melt-quenched amorphous InGaZnO4 (quench rate 270 K/ps), Ga atom (bonded to 4 O; 3.93 Å from the defect) at an O vacancy holding two H (charge 0; as two H on metals; the missing O was bonded to 1 In, 1 Ga and 2 Zn; nearest metals Ga at 1.8 Å, Zn at 2.0 Å, In at 2.2 Å, Zn at 2.3 Å and In at 3.6 Å) | r2SCAN meta-GGA (remark: not checked against measurements; a learned potential made the glass; with the core hole its sign may differ) | Ga 1s binding energy shift without final-state effects, relative to the Ga average in the defect-free film: -0.08 eV | Ga 1s binding energy shift without final-state effects, relative to the same atom in the absence of the defect: 0.00 eV